DFT results

Formula & Theory & Remark & Result & lab value \\
\hline
Ta(110) (Im-3m)/InGa3N4(010) (Cm) [wurtzite (11-20)] interface & r²SCAN+rVV10 with HSE06 band edges & this method failed a lab check: a barrier's change between two metals on one substrate & n-type SBH 0.27 eV; p-type SBH 1.92 eV & - \\
W(110) coating on B-type pentoxide-structured Ta2O5(111) & r²SCAN+rVV10 with HSE06 band edges & - & n-type SBH 1.09 eV & W on Ta2O5: Schottky barrier for electrons 1.32 eV (film, assuming effective mass 0.5 m0, Fowler-Nordheim tunneling) \\
LaCuOS(101) (P4/nmm)/CaGa2As2(10-14) (R-3m) interface & r²SCAN+rVV10 & - & interfacial work of separation 1.25 J m⁻²; smallest cross-interface atomic separation 1.95 Å; interface dipole -0.08 eV & - \\
Ag(111) on C-ended WC(0001) (tungsten carbide structure) & r²SCAN+rVV10 & - & interfacial work of separation 2.53 J m⁻²; effective work of adhesion min(W_sep, 2γ_metal) 2.48 J m⁻²; Young's contact angle 0 degrees; separation between the metal and substrate slabs 1.85 Å & - \\